Q: What does one-shot HSE06 on r2SCAN+rVV10 orbitals and geometries give for a free-standing ZrO2 slab (parent phase: polar orthorhombic Pca21, orientation: (101), cation layers: 10) (polar axis c, bare, faces named by its polarization as cut) (remark: not checked against measurements; the film left that phase as it relaxed, and what it became depends on the search)?
A: The excess energy per surface area (mean of both faces, relative to the crystal) is 1.555 J/m² and the energy relative to the bulk monoclinic (P21/c) phase is 422.2 meV per cation.

Q: What does r2SCAN on r2SCAN+rVV10 geometries give for a free-standing HfO2 slab (parent phase: polar orthorhombic Pca21, orientation: (111), cation layers: 5) (polar axis c, with 4 × (O replaced by NH) on each face per 45 Å² cell) (remark: not checked against measurements; includes the effect of the field from its faces' net charge)?
A: The excess energy per surface area (mean of both faces, relative to the crystal and free NH3 and H2O at 0 K) is 3.141 J/m², the energy relative to the bulk monoclinic (P21/c) phase and free NH3 and H2O at 0 K is 942.3 meV per cation and the energy change from the bare film (per O replaced by NH, taking up NH3 and giving off H2O, negative if favorable) is 1.149 eV.

Task: estimate the r2SCAN on r2SCAN+rVV10 geometries result for a free-standing Hf0.5Zr0.5O2 slab (parent phase: polar orthorhombic Pca21, orientation: (001), cation layers: 4) (polar axis c, Hf and Zr in alternate planes, bare, faces named by its polarization as cut) (remark: not checked against measurements; the film left that phase as it relaxed, and what it became depends on the search).
Answer: excess energy per surface area (mean of both faces, relative to the crystal) 1.508 J/m², energy relative to the bulk monoclinic (P21/c) phase 677.7 meV per cation and vacuum level at the polarization's positive face minus that at its negative face 0.00 eV